DFT results

| formula | system | functional | remark | result |
|---|---|---|---|---|
| the reaction Mo(N(CH3)2)4(g) + 3 CH3CH2OH(g) → Mo(s) + HN(CH3)2(g) + 3 CH3CHO(g) + 3/2 C2H2(g) + 3 HCN(g) + 17/2 H2(g) | - | r²SCAN+rVV10//rev-vdW-DF2 | this method missed its lab check, putting depositions too far uphill | electronic reaction energy 13.08 eV; reaction free energy with each gas at 1 bar (200 °C) 2.16 eV; reaction free energy with each gas at 1 bar (300 °C) 0.36 eV; reaction free energy with each gas at 1 bar (400 °C) -1.46 eV |
| Ta(NH₃)F₅(ads) → TaF₅(ads) + NH₃(ads) on ε-TaN(10-11) (N termination) | - | harmonic transition-state theory on rev-vdW-DF2 | this method missed its lab check on barriers; the barrier may be far too high, as the path may not begin at the reactant's lowest pose | log10 of the forward rate constant in s⁻¹ (200 °C) 0.3; log10 of the forward rate constant in s⁻¹ (300 °C) 2.8; log10 of the forward rate constant in s⁻¹ (400 °C) 4.5; log10 of the backward rate constant in s⁻¹ (300 °C, per site at unit coverages) -2.3 |
| wurtzite-structure Al₀.₇₅Sc₀.₂₅N with 6.25% anion-site occupancy by oxygen and 2.08% charge-compensating metal-site vacancies | stress-free, Al₃₅Sc₁₂N₄₅O₃ SQS supercell, one configuration, monodomain | HSE06 hybrid DFT | not checked against measurements | piezoelectric constant e33 2.04 C/m²; piezoelectric constant e31 -0.65 C/m²; piezoelectric constant e15 -0.26 C/m²; piezoelectric constant e31,f of a clamped film -1.64 C/m² |
| a-InGaZnO₄ (cooling rate 3 K/ps) | Zn atom (bonded to 5 O; to 4 O without the defect; 3.68 Å from the defect) at an O vacancy holding two H (charge +2; as one H on metal and a hydroxyl; the missing O was bonded to 2 In, 1 Ga and 1 Zn; nearest metals Ga at 1.9 Å, Zn at 2.1 Å, In at 2.3 Å, In at 2.5 Å and Zn at 3.3 Å) | r2SCAN meta-GGA | not checked against measurements; a learned potential made the glass; without the cell's charged background, about 0.2 eV higher per unit of positive charge; with the core hole its sign may differ | initial-state Zn 1s binding-energy shift (relative to its element's mean in the defect-free film) 0.02 eV; initial-state Zn 1s binding-energy shift (relative to the same atom without the defect) 0.02 eV |